Simulation summary

Pbcn-phase HfO$_2$ with Mg and Nb substituting 3.12% and 6.25% of the cations, respectively, cell and ions relaxed to zero stress, single Hf$_{29}$Nb$_2$MgO$_{64}$ SQS cell / r2SCAN+rVV10 (remark: not checked against measurements) / shortest edge of the pseudocubic cell 4.887 Å / middle edge of the pseudocubic cell 5.190 Å / longest edge of the pseudocubic cell 5.706 Å
α-cristobalite SiO2(101) with 4.9 single silanols per nm², reaction O-BCl2* + H2 → O-BHCl* + HCl (co-reactant's ligand exchange; following O-H* + BCl3 → O-BCl2* + HCl; the grafted B is bonded to one O of the surface), 1.63 nm² cell / r2SCAN+rVV10 (remark: charges from the smooth valence density) / Bader charge of the reacting B atom at the transition state 2.13 e / Bader charge of the reacting Cl atom at the transition state -0.48 e
O vacancy with 2 La in place of Hf and Zr beside it near the interface of orthorhombic Hf0.5Zr0.5O2(100) on amorphous Al2O3, in the amorphous Al$_2$O$_3$, 0.0 Å away from interface 1 / r2SCAN (remark: one site in one model; a lower structure may be missing; not checked against measurements) / passivation reaction energy (negative if exothermic) exchanging atoms with double hcp La, hcp Hf and hcp Zr (Fermi level at mid-gap of orthorhombic Hf0.5Zr0.5O2) 2.11 eV
ordered Hf$_{0.5}$Zr$_{0.5}$O$_2$ (Pc), vacancy–lanthanum defect pair (Vac$_{\mathrm{O}}$–La$_{\mathrm{Zr}}$), on the O sublattice with 1 Hf and 2 Zr neighbours, average bond length 2.11 Å, total magnetization 0 μB for q = +1 and 1 μB for q = 0 / DD-r2SCAN (remark: such barriers missed their lab check, and real ones can be far lower) / classical capture barrier from the configuration-coordinate curves (electron capture at charge +1) 0.19 eV / Marcus capture barrier (electron capture at charge +1) 0.18 eV
bare (0001)-oriented β-Si$_3$N$_4$ surface, N atom (bonded to 2 H and N) of intact adsorbed N2H4, at a coverage of 0.67/nm² / PBEsol ΔSCF on r2SCAN+rVV10 geometries (remark: its lab check passed, but had no case like this; the surface is metastable, as it has a lower form) / core-level N 1s binding energy (from the vacuum level of the adsorbate-free surface, calibrated to one measured line) 406.30 eV / core-level N 1s binding-energy shift (relative to the substrate's own line) 3.49 eV
GaP (F-43m) with Sn on 3.12% of the Ga sites (7.7×10²⁰ cm⁻³), periodic array of neutral dopants, at the undoped r2SCAN lattice, no spin-orbit coupling / TASK on r2SCAN geometries (remark: not checked against measurements) / shift of the valence band edge on doping (aligned at the host's cores) -0.028 eV / spectral weight kept by the valence band edge 100 % / share of the valence band edge on Sn 0.7 % / shift of the conduction band edge on doping (aligned at the host's cores) -0.109 eV / spectral weight kept by the conduction band edge 84 % / share of the conduction band edge on Sn 10 %
gas-phase ligand exchange between Sc(N(CH$_3$)$_2$)3 and Si$_2$H$_6$ yielding Sc(N(CH$_3$)$_2$)2(SiH$_3$) and SiH$_3$N(CH$_3$)$_2$ / PW6B95-D3(BJ)//ωB97X-D3(BJ) (remark: not checked against measurements) / transition-state enthalpy at 298 K (relative to the separated reactants, singlet path, step 1 of 2) -31.0 kJ/mol
monoclinic HfO2 (P21/c), F on O's site next to In on Hf's site, on the O site with 3 Hf neighbours at a mean 2.08 Å, net spin 1 μB at charge -1 and 0 μB at charge -2 / DD-r2SCAN (remark: one charge is never the lowest (negative U); it has rearranged away from the named sites) / transition level above valence band (-1/-2) 5.14 eV / transition level below conduction band (-1/-2) 1.44 eV
a Si dangling bond (backed by three C) near the interface of nitrided SiO2 on the polar faces of 4H-SiC, 0.7 Å into the 4H-SiC from interface 1, the Si face, (0001), of 4H-SiC against nitrided SiO2, total charge 0, reaction: Si-H + HF → Si-F + H2 / HSE06 (remark: one path at one site in one model; the products have a lower arrangement; not checked against measurements) / energy of the final state relative to the neutral passivated site alone and HF in the gas -0.76 eV
2H-AlN, silicon–boron defect pair (Si$_{\mathrm{Al}}$–B$_{\mathrm{Al}}$), charge 0, spin 1/2, about C1 symmetry, nucleus: Al with 4 N at 1.89 to 1.92 Å, 3.11 Å from the atom with the most spin / DD-PBE0 on HSE06 geometries / quadrupole coupling eQVzz/h of ²⁷Al 2.06 MHz / net spin on the atom (in its Voronoi cell) 0.014 electrons
ScF$_3$(100) (6-fold coordinated site), ligand transfer F* + Al(CH3)3 → CH3* + AlF(CH3)2, which hands CH3 to a top Sc atom (originally bonded to 6 F), 1.62 nm² supercell / rev-vdW-DF2//r2SCAN+rVV10 (remark: not checked against measurements) / adsorption energy before reaction (negative if bound) -1.52 eV / reaction energy (from the separated reactants to the separated products) 0.53 eV / reaction energy (from the separated reactants to the adsorbed products, before desorption) -1.53 eV / desorption energy of the gaseous product 2.06 eV
interstitial H in the Si$_3$N$_4$/Si(111) interface region, host a-Si$_3$N$_4$, depth from interface 1: 0.9 Å, bonded neighbors: 1 N at q = +1, 1 N at q = -1 / HISS (remark: one site in one model; shallow levels aren't counted) / stable charge across the gap of Si 1 e